Calculated properties

[B3LYP-D4/C-PCM] aqueous oxidation of the Ge-Si bond of GeH-Si at a corner of a ten-atom cage cut from silicon and capped with H, as on a (111) face, with Si elsewhere (a cluster model of SiGe) by peracetic acid, explicit solvation by 3 extra waters, 1 molar etchant, oxidation in more than one elementary step (remark: this method missed its lab check; ωB97M-V's barriers for Ge and SiGe are far above those from measured etch rates): Gibbs free energy at 25 °C of the upper point relative to the lower point (points taken from the ωB97M-V barrier) = 108.6 kJ/mol